Simulation summary

* NiCoMnS₃ (space group P2₁/m): r2SCAN+rVV10 area-normalized exfoliation energy 22.4 meV/Å^2, energy of exfoliation 66 meV/atom, density of states D(E_F) of the free-standing layer 0.24 per eV per atom, monolayer band overlap 0.66 eV, work function of the layer 5.47 eV
* CrGa4 (space group Im-3m), (100) surface, ending in 4 Ga over Cr: r2SCAN meta-GGA WF 4.16 eV
* In₈As₇P (space group F-43m), H at an interstitial site (Hᵢ): DD-RSH-CAM E(0/+) - E_VBM 0.58 eV, donor ionization energy (0/+) 0.00 eV
* Bi₂S₆O₂₁ (space group P-1), H at an interstitial site (Hᵢ): HSE06 hybrid DFT E(−/+) - E_VBM 3.35 eV, E_CBM - E(−/+) 2.65 eV